DFT results

crystal  space group  system  functional  remark  result
amorphous Al2O3 on amorphous InGaZnO4  -  O atom (bonded to 2 Al at 1.76 to 1.84 Å and 1 Zn at 2.03 Å; 0.3 Å into the amorphous Al2O3 from the interface) in a stack  HSE06 ΔSCF  atoms' shifts narrowly missed their lab check; one small model of the interface; the band offset between the layers probably has the wrong sign  ΔE_B(O 1s) referenced to the average line position inside the a-InGaZnO4 layer 0.19 eV
α-Al2O3  R-3c  Ce_Al center, q = +1  HSE06 (partly with r²SCAN force constants) + T-matrix  not checked against measurements; the defect's scattering is probably a little low; a weak resonance can come from the cell's size  resonant frequency of phonon–defect scattering 2.9 THz
bare W(110) surface  -  reaction HfI4 → HfI3* + I* at a full inhibitor layer of butanal (bound by butanal → C4H7O* + ½ H2; 4.0 per nm²), 1.48 nm² surface unit cell  optB88-vdW//r²SCAN+rVV10  not checked against measurements; from a constrained structure, not a true saddle; the inhibitors move aside, over an unknown barrier  E_TS − E(separated reactants) 1.77 eV; energy barrier with respect to the adsorbed state 2.29 eV; ΔE_TS = E_TS(with inhibitor) − E_TS(without inhibitor), best site on each surface 6.24 eV
amorphous HfO2 with 6.7 OH per nm²  -  reaction HfCl4 → HfCl3* + Cl* at a full inhibitor layer of (dimethylamino)trimethylsilane (bound by SiMe3(NMe2) + H* → SiC3H9* + C2H7N; 2.5 per nm²), less one molecule per cell,, 1.19 nm² cell  HSE06-D3(BJ)//r²SCAN+rVV10  not checked against measurements; in the adsorbed product the ligand only bridges to the surface; one patch of a glass that a learned potential made  energy change of reaction from isolated reactants to adsorbed products -2.44 eV
bare Ru(0001) surface  -  reaction [C7H5O]* + HfCp(NMe2)3 → NMe2* + [C7H5O]Hf(C5H5)(NMe2)2* (HfCp(NMe2)3 = (cyclopentadienyl)tris(dimethylamido)hafnium) at a full inhibitor layer of benzaldehyde (bound by benzaldehyde → C7H5O* + ½ H2; 2.5 per nm²), 1.57 nm² surface unit cell  r²SCAN+rVV10  not checked against measurements; a higher saddle may lie on the way; a surface atom is drawn up, over an unknown barrier; from a constrained structure, not a true saddle  E_TS − E(separated reactants) 1.31 eV; energy barrier with respect to the adsorbed state 2.32 eV
dimerized Si(100)-(2×1) with one NH2 at the same end of every dimer in the row and one H at the opposite end  -  etch step (*Si)2(*SiH)Si(NH2) + HF(g) + HF(g) → (*Si)2(*SiH)SiF + HF(g) + NH3(g) (HF replacing NH2, with a second HF as the proton's relay), 1.18 nm² supercell  r²SCAN+rVV10  the saddle covers only a later part of the step  change in outward dipole moment per cell from the initial surface to the transition state -0.26 e Å; Hirshfeld charge of the reacting Si in the TS 0.18 e; Hirshfeld charge of the reacting N in the TS -0.23 e
amorphous In-Ga-Zn oxide (In:Ga:Zn = 1:4:1)  -  O atom (bonded to 1 In and 2 Ga; 3.78 Å from the defect) at an O vacancy (charge 0; the missing O was bonded to 1 In and 2 Ga; nearest metals Ga at 1.6 Å, Ga at 1.7 Å, In at 2.0 Å, Ga at 3.0 Å and Ga at 3.3 Å)  LAK on r²SCAN geometries  such values missed their lab check; a learned potential made the glass  oxygen-17 quadrupolar coupling C_Q 4.88 MHz
bare Cu(100)  -  removal of one surface atom as Cu(g), 1.01 nm² cell  r²SCAN+rVV10  not checked against measurements; an upper bound  energy cost of removal at the easiest site found, with any ligands abstracted from the surface 4.73 eV
N-adsorbed freestanding monolayer MoS2  -  adsorbate density 0.72 nm^-2  r²SCAN+rVV10  -  substrate deformation energy E_def,sub 0.05 eV; interaction energy between the distorted adsorbate and distorted surface -1.17 eV; E_c^nl contribution to E_ads -0.09 eV; change in zero-point vibrational energy on adsorption 0.07 eV; highest harmonic vibrational frequency of the adsorbate 995 cm^-1
the gas-phase dissociative ionization e⁻ + WCl3(OH) → WCl2(OH) + Cl⁺ + 2 e⁻  -  -  B2GP-PLYP-D3(BJ)//ωB97X-D3(BJ)  not checked against measurements  thermochemical threshold E_th(0 K) 16.71 eV
step HI* + Cl* → HCl* + I* on Mo(110) with a preadsorbed Cl coverage of 8.9 nm⁻²  -  1.12 nm² surface supercell  r²SCAN+rVV10//rev-vdW-DF2  the same calculation in rev-vdW-DF2 missed its lab check on clean surfaces' barriers; it binds differently on the clean surface  difference in gas-referenced transition-state energy between the covered and clean surfaces (covered − clean) 2.87 eV
underdense amorphous InGaZnO4 of density 5.24 g/cm³  -  Ga atom (with a share of the trapped electrons; neighbours O at 1.85, 1.91 and 1.93 Å; nearest metal In at 2.60 Å; 2.54 Å from the defect) at interstitial H (charge -1; as a hydroxyl; nearest metals Ga at 2.5 Å, In at 2.6 Å, In at 2.8 Å, In at 2.8 Å and In at 3.1 Å)  LAK ΔSCF on r²SCAN geometries  not checked against measurements; a learned potential made the glass; metals trap two of the electrons, and in HSE06 such forms are almost never as stable as charge +1; without the cell's charged background, about 0.2 eV higher per unit of positive charge  gallium 2p core-level binding energy minus its mean value in the film without defects -0.14 eV